First-principles data

When Na₅TlIn₂Ga₂ in No. 82 is calculated with r²SCAN, the theoretical density is 4.80 g/cc, the decomposition energy (negative if stable) is 83 meV per atom, the cohesive energy is 1.92 eV per atom and the N(E_F) is 0.26 per eV per atom.
We ran HSEsol on SrCu₂P₄ in No. 139 and found that its theoretical density is 4.43 g/cc and its decomposition energy (negative if stable) is 105 meV per atom.